First-principles data

With scalar-relativistic LDA, we obtain for an isolated pair of neutral La and Hf atoms (lowest electronic state found, relative to the separate atoms) (remark: not checked against measurements) an interaction energy (0.4 Å apart) of 8554.0 eV, an interaction energy (0.45 Å apart) of 5890.0 eV, an interaction energy (0.5 Å apart) of 4196.6 eV, an interaction energy (0.6 Å apart) of 2279.3 eV, an interaction energy (0.7 Å apart) of 1293.0 eV and an interaction energy (0.8 Å apart) of 762.2 eV. With scalar-relativistic CCSD(T), we obtain for an isolated pair of neutral Ge and Os atoms (lowest electronic state found, relative to the separate atoms) (remark: not checked against measurements; lacks spin-orbit coupling, which matters here) an interaction energy (1.8 Å apart) of -0.107 eV and an interaction energy (2 Å apart) of -3.051 eV.